DFT results

r2SCAN+rVV10 gives Bi₃In₃La₂ in Pmmm a K0 of 55 GPa.
r2SCAN predicts that Al₃Nd₇LiNaO₁₆ in Cm has a K0 of 154 GPa.
r2SCAN+rVV10 gives AlInTeO₆ in P312 a K0 of 185 GPa.
r2SCAN predicts that TiAl2Si in P42/mmc has a K0 of 128 GPa.
r2SCAN predicts that CsPr5Ru9Ir3Si10Bi2 in Pmm2 has a K0 of 93 GPa.
r2SCAN+rVV10 gives ReBe₃O₃N₂H in Pm a K0 of 193 GPa.
r2SCAN gives Zr3Ir4 in R-3 a K0 of 208 GPa.
PBEsol predicts that Y16Pt7Ge8 in Pm has a K0 of 90 GPa.
r2SCAN predicts that ScNb2Al3 in Cmmm has a K0 of 123 GPa.
r2SCAN+rVV10 predicts that ordered ZnPdW₁.₅Mo₀.₅S₈ in Cmm2 has a K0 of 17 GPa.
r2SCAN+rVV10 predicts that BeSr₂As₂ in Pmmn has a K0 of 50 GPa.
r2SCAN+U predicts that Fe₃CoZn₂O₈ in R-3m has a K0 of 185 GPa.
r2SCAN gives Ti3ON3 in I-43m a K0 of 175 GPa.
r2SCAN predicts that SrAl4O7 in C2/c has a K0 of 113 GPa.
r2SCAN+rVV10 gives ordered ZnIn₀.₇₅Ga₀.₂₅AsTe in P1 a K0 of 56 GPa.
r2SCAN gives ZrTa2Si2C2 in R-3m a K0 of 204 GPa.
r2SCAN predicts that L21 ZnNi₂Ge has a K0 of 177 GPa.
r2SCAN predicts that Al₃₁AgO₄₈ in R3 has a K0 of 252 GPa.
r2SCAN predicts that Ga₃GeS₄ in P3m1 has a K0 of 22 GPa.
r2SCAN gives SrMgBe4As4 in P-3m1 a K0 of 76 GPa.
r2SCAN+U gives Rh₂Ni₁₃O₁₆ in R-3m a K0 of 198 GPa.
r2SCAN predicts that TaZn₂N₃ in Cmc2₁ has a K0 of 157 GPa.
r2SCAN predicts that Nb2CBi in P-3m1 has a K0 of 68 GPa.
r2SCAN gives Zn₂₃Pd₃ in Pm a K0 of 107 GPa.